According to r2SCAN, an O atom (neighbours Ga at 1.87 Å (which has 4 O), Zn at 2.09 Å (4 O), In at 2.15 Å (5 O), In at 2.27 Å (6 O); 2.25 Å from the defect) at an O vacancy (charge +2; the missing O was bonded to 2 In, 1 Ga and 1 Zn; nearest metals In at 2.0 Å, Zn at 2.1 Å, Ga at 2.3 Å, In at 2.8 Å and In at 2.8 Å) in melt-quenched amorphous InGaZnO4 (quench rate 3 K/ps) (remark: such values missed their lab check; a learned potential made the glass; includes a lasting rearrangement of the glass) has a quadrupole coupling C_Q of ¹⁷O of 3.11 MHz and a field-gradient asymmetry η of 0.65.